Computed values

A (11-20)-oriented surface of TlGeSbBr<sub>6</sub> in P312 (7.1-Å-thick slab) was studied in DFT-HSE06, where its average nearest-neighbor distance ⟨d<sub>NN</sub>⟩ equals 2.641 Å, its geometric slab thickness excluding atomic radii equals 6.234 Å and its minimum interatomic distance equals 2.467 Å. Cr substituting for Hg in zinc-blende HgSe in F-43m (1 in 16) was studied in DFT (LDA), where its net μ<sub>spin</sub> per cell equals 3.926 μ_B and its largest on-site spin moment equals 3.536 μ_B. Within GAM, the (0001) surface of Au2AgZn4 in R-3m (13.8 Å film) is found to have a N(E) within ~0.2 eV of E<sub>F</sub> of 0.296 states/eV per atom. Se substituting for Li in ferroelectric LiTaO3 in R3c (1 in 8) was studied in r2SCAN+D3(BJ), where its net μ<sub>spin</sub> per cell equals 1 μ_B and its largest on-site spin moment equals 0.397 μ_B. Within DFT-r2SCAN, a neutral vacancy on the scandium sublattice (site 2 of 2) in Sc<sub>8</sub>GeAs<sub>5</sub> in I-4 (28 atoms/cell) is found to have an average outward breathing displacement of the defect's nearest neighbours of -0.029 Å and a maximum atomic displacement in the host lattice of 0.277 Å. A (100)-oriented surface of Zr<sub>2</sub>ZnIn in I4/mmm (6.5-Å-thick slab) was studied in DFT-r2SCAN, where its N(E) within ~0.2 eV of E<sub>F</sub> equals 1.020 states/eV per atom. A neutral Zr-on-Ir antisite (site 1 of 2) in ZrTaIr6 in P4/mmm (32-atom cell) was studied in DFT-r2SCAN, where its N(E) within ~0.4 eV of E<sub>F</sub> equals 0.510 states/eV per atom. Hf<sub>3</sub>Ta<sub>2</sub>S<sub>3</sub>Se<sub>7</sub> in P3m1 was studied in DFT-r2SCAN, where its N(E) within ~0.4 eV of E<sub>F</sub> equals 0.310 states/eV per atom. VFe4Au in F-43m was studied in PBEsol+DMFT, where its largest long-lived d-shell local moment in the paramagnetic state equals 1.216 μ_B and its maximum equal-time d-shell moment equals 2.098 μ_B. A (110) film of ZnAl3 (about 8 Å thick ({100} on the underlying cubic axes), with In for the outermost Al) was studied in rev-vdW-DF2 (remark: doubtful), where its N(E) within ~0.2 eV of E<sub>F</sub> equals 0.467 states/eV per atom. A (100)-oriented surface of zinc selenide in P4<sub>2</sub>/mnm (10.3-Å-thick slab) was studied in r2SCAN+D3(BJ), where its E<sub>vac</sub> − E<sub>VBM</sub> equals 6.04 eV. Experimentally, ZnSe (phase not stated) has an ionisation energy of 6.82 eV (photothreshold). Lead on a lattice site in α-tin (sublattice concentration 1/32) was studied in DFT-HSE06, where its N(E) within ~0.4 eV of E<sub>F</sub> equals 0.043 states/eV per atom. Within DFT-r2SCAN, a neutral silicon-on-nickel antisite in IrNiSi in P4/nmm (24-atom cell, chemical potentials of the pure elements) is found to have a formation energy E<sub>f</sub> of 0.09 eV. Within DFT-r2SCAN, SrAuCuSi2 in I-4m2 is found to have a N(E) within ~0.4 eV of E<sub>F</sub> of 0.303 states/eV per atom. CdSiSb2 in I-42d was studied in mBEEF, where its electron effective mass m* equals 0.04 mₑ. Indium incorporated on the hafnium sublattice in HfSn<sub>3</sub>S<sub>7</sub>Te in P3m1 (sublattice concentration 1/4) was studied in DFT (LDA), where its N(E) within ~0.4 eV of E<sub>F</sub> equals 0.230 states/eV per atom. Phosphorus incorporated on the tellurium sublattice (3-fold site) in Sn<sub>2</sub>Te<sub>3</sub> in R-3m (sublattice concentration 1/21) was studied in DFT-r2SCAN (remark: doubtful), where its N(E) within ~0.4 eV of E<sub>F</sub> equals 0.401 states/eV per atom. Within DFT-PBEsol, neutral hydrogen at an interstitial site in Hf<sub>3</sub>PtSe<sub>8</sub> in C2/m (36-atom cell, chemical potentials of the pure elements) (remark: doubtful: it includes the strain energy of another functional's geometry) is found to have a formation energy E<sub>f</sub> of 0.68 eV. Within DFT-PBEsol, CdHg<sub>5</sub>Te<sub>6</sub> in P31m is found to have a mixing enthalpy with respect to P63mc HgTe and P63mc CdTe of 2.055 meV/atom. A (10-10)-oriented surface of Sc<sub>3</sub>CuZn<sub>3</sub>Si<sub>2</sub> in P-62m (11.1-Å-thick slab) was studied in DFT-PBEsol, where its N(E) within ~0.2 eV of E<sub>F</sub> equals 0.539 states/eV per atom. Ta<sub>2</sub>CrB<sub>6</sub> in P6/mmm was studied in DFT-PBEsol, where its N(E) within ~0.4 eV of E<sub>F</sub> equals 0.384 states/eV per atom, its spin polarisation in the vicinity of the Fermi level equals 29.97 % and its largest on-site spin moment equals 1.771 μ_B. orthorhombic iridium monosilicide was studied in r2SCAN+D3(BJ) (remark: doubtful: it includes the strain energy of another functional's geometry), where its formation energy from the elements equals -0.75 eV per atom. In the lab, it shows a formation enthalpy of -134 kJ/mol (298 K). Within DFT-PBEsol, a neutral Sc-on-Sb antisite (site 1 of 2) in Sc4Sb2PS in P2/m (32-atom cell) is found to have a N(E) within ~0.4 eV of E<sub>F</sub> of 0.547 states/eV per atom. Pt<sub>3</sub>Ni<sub>2</sub>CuAl<sub>6</sub> in P2/m was studied in DFT-r2SCAN, where its N(E) within ~0.4 eV of E<sub>F</sub> equals 0.328 states/eV per atom.